First-principles data

r2SCAN+rVV10 predicts that Ta(NMe2)5 adsorbed on bare θ-TaN(0001), ending in Ta (coverage 1.12 per nm², intact) (remark: the surface is metastable, as it has a lower form; at best metastable, as a reacted form is lower in r2SCAN+rVV10) has a deformation energy of the surface of 0.37 eV, a deformation energy of the adsorbate of 3.95 eV, an interaction energy of the deformed adsorbate and surface of -6.67 eV and a nonlocal dispersion term of the adsorption energy of -1.67 eV.
r2SCAN+rVV10 predicts that ZnEt2 adsorbed on GaN(0001), with three Cl for every four top Ga atoms (coverage 0.95 per nm², intact) (remark: the slab has an unscreened polarization field) has a deformation energy of the surface of 0.01 eV, a deformation energy of the adsorbate of 0.01 eV, an interaction energy of the deformed adsorbate and surface of -0.48 eV and a nonlocal dispersion term of the adsorption energy of -0.33 eV.
r2SCAN+rVV10 predicts that SiHMe3 adsorbed on bare monoclinic HfO2(001) (coverage 0.95 per nm², intact) (remark: the surface is metastable, as it has a lower form; at best metastable, as a reacted form is lower in r2SCAN+rVV10) has a deformation energy of the surface of 0.10 eV, a deformation energy of the adsorbate of 0.08 eV, an interaction energy of the deformed adsorbate and surface of -1.21 eV and a nonlocal dispersion term of the adsorption energy of -0.37 eV.
r2SCAN+rVV10 gives Hf(NEtMe)4 adsorbed on bare Si0.5Ge0.5(100), with buckled dimers (p(2×2)) (coverage 0.41 per nm², intact) (remark: one random arrangement of the alloy) a deformation energy of the surface of 0.87 eV, a deformation energy of the adsorbate of 2.86 eV, an interaction energy of the deformed adsorbate and surface of -7.58 eV and a nonlocal dispersion term of the adsorption energy of -0.99 eV.
r2SCAN+rVV10 predicts that atomic N on bare WC(0001) terminated by W (coverage 1.14 per nm²) has a deformation energy of the surface of 0.14 eV, an interaction energy of the deformed adsorbate and surface of -7.09 eV, a nonlocal dispersion term of the adsorption energy of -0.12 eV, a zero-point energy change on adsorption of 0.09 eV and a highest harmonic wavenumber of the adsorbate of 645 cm-1.
r2SCAN+rVV10 predicts that Mo(CO)6/Si(100)-(2×1) with NH2 and H on opposite ends of each dimer and every NH2 on the same side of the row (coverage 0.85 per nm², intact) has a deformation energy of the surface of 0.12 eV, a deformation energy of the adsorbate of 0.02 eV, an interaction energy of the deformed adsorbate and surface of -0.63 eV and a nonlocal dispersion term of the adsorption energy of -0.44 eV.
r2SCAN+rVV10 predicts that H2O2 on the clean bixbyite Y2O3(111) surface (coverage 0.52 per nm², intact) (remark: at best metastable, as a reacted form is lower in r2SCAN+rVV10) has a deformation energy of the surface of 0.07 eV, a deformation energy of the adsorbate of 0.09 eV, an interaction energy of the deformed adsorbate and surface of -1.53 eV, a nonlocal dispersion term of the adsorption energy of -0.14 eV, a zero-point energy change on adsorption of 0.06 eV and a highest harmonic wavenumber of the adsorbate of 3392 cm-1.
r2SCAN+rVV10 predicts that trisilylamine adsorbed on hydroxylated β-Ga2O3(010), with 5.8 terminal OH and 5.8 bridging OH per nm² (coverage 0.73 per nm², intact) has a deformation energy of the surface of 0.04 eV, a deformation energy of the adsorbate of 0.08 eV, an interaction energy of the deformed adsorbate and surface of -0.90 eV and a nonlocal dispersion term of the adsorption energy of -0.46 eV.
r2SCAN+rVV10 predicts that aniline adsorbed on graphite(0001) (coverage 0.77 per nm², intact) has a deformation energy of the surface of 0.01 eV, a deformation energy of the adsorbate of 0.00 eV, an interaction energy of the deformed adsorbate and surface of -0.62 eV and a nonlocal dispersion term of the adsorption energy of -0.42 eV.
r2SCAN+rVV10 predicts that octafluorocyclobutane adsorbed on bare TiN(111), ending in Ti (coverage 1.08 per nm², intact) (remark: the slab's magnetism is unchecked; the slab's magnetism is probably much exaggerated; at best metastable, as a reacted form is lower in r2SCAN+rVV10) has a deformation energy of the surface of 0.00 eV, a deformation energy of the adsorbate of 0.01 eV, an interaction energy of the deformed adsorbate and surface of -0.33 eV and a nonlocal dispersion term of the adsorption energy of -0.29 eV.
r2SCAN+rVV10 predicts that PH3 on the α-Al2O3(0001) facet, hydroxylated with 5.1 terminal and 5.1 bridging OH per nm² (coverage 0.73 per nm², intact) has a deformation energy of the surface of 0.15 eV, a deformation energy of the adsorbate of 0.02 eV, an interaction energy of the deformed adsorbate and surface of -0.59 eV, a nonlocal dispersion term of the adsorption energy of -0.19 eV, a zero-point energy change on adsorption of 0.08 eV and a highest harmonic wavenumber of the adsorbate of 2444 cm-1.